{"formula": "AlAs (aluminum arsenide)", "case": "titanium interstitial (Ti_i), in the lowest form on its migration path", "xc": "DFT (PBEsol)", "remark": "not checked against measurements", "relaxation volume in charge state +1 with the Fermi level at the valence band maximum [Å³]": 7.0, "V_rel (q = +1, EF = CBM) [Å³]": 3.3}